First-principles data

At the PBEsol level, a 3-atom tin nucleus on the clean RuO2(110) surface (most favorable lying-down configuration) (remark: the slab's magnetism may be an artefact) shows a d_min(Sn-Sn) in the cluster of 3.26 Å, a shortest distance to a surface O atom of 2.08 Å, a net atomic charge summed over the cluster, Bader method of 2.85 e, a Σm_Hirshfeld over the cluster atoms (spin only) of 0.0 μB and a cluster/support interaction energy with the isolated cluster kept at its adsorbed geometry (positive for attraction) of 7.60 eV.
According to r²SCAN+rVV10, a 5-atom Sn cluster on bare CoSi2(111), ending in a Si-Co-Si trilayer (lowest heaped or upright form) has a d_min(Sn-Sn) in the cluster of 2.85 Å, a shortest distance to a surface Co atom of 2.53 Å, a net atomic charge summed over the cluster, Bader method of 1.16 e, a Σm_Hirshfeld over the cluster atoms (spin only) of 0.0 μB and a cluster/support interaction energy with the isolated cluster kept at its adsorbed geometry (positive for attraction) of 10.10 eV.
At the r²SCAN+rVV10 level, a 3-atom Sn cluster on β-Si3N4(10-10) with 4.5 NH2 and 4.5 NH per nm² (lowest-energy 3D or upright configuration) (remark: may include a change of the surface itself) shows a d_min(Sn-Sn) in the cluster of 2.73 Å, a shortest distance to a surface N atom of 2.35 Å, a net atomic charge summed over the cluster, Bader method of -0.11 e, a Σm_Hirshfeld over the cluster atoms (spin only) of 0.0 μB and a cluster/support interaction energy with the isolated cluster kept at its adsorbed geometry (positive for attraction) of 1.11 eV.
According to r²SCAN+rVV10, a supported Sn_4 cluster on Mo(110) with a half-monolayer (2×1) adlayer of O in 3-fold hollows (lowest-energy 3D or upright configuration) has a d_min(Sn-Sn) in the cluster of 2.86 Å, a shortest distance to a surface O atom of 2.18 Å, a net atomic charge summed over the cluster, Bader method of 1.02 e, a Σm_Hirshfeld over the cluster atoms (spin only) of 0.0 μB and a cluster/support interaction energy with the isolated cluster kept at its adsorbed geometry (positive for attraction) of 5.88 eV.